Computed values

With TASK, we obtain for NaCaInF6 (P3) (remark: doubtful) a hole mass (harmonic mean over directions) of 6.151 m_e. With SCAN, we obtain for SrMoIr (P4/nmm, tetragonal) a density of states within about 0.2 eV of the Fermi level of 0.820 states/eV per atom.